We ran PBE on ScBN2(110) surface [C2/m, #12] (7.8 Å thick layer) and found that its ionization potential is 4.3 eV.
We ran PBEsol on a Ca atom occupying a Lu lattice site (Ca(Lu)) in LuYO3 [P-3m1, #164] (on 1 of 6 sublattice sites) (remark: doubtful: a missing or small moment may come from starting with too little spin, or none) and found that its total spin magnetic moment of the cell is 0.001 μB and its largest atomic spin magnetic moment is 0.000 μB.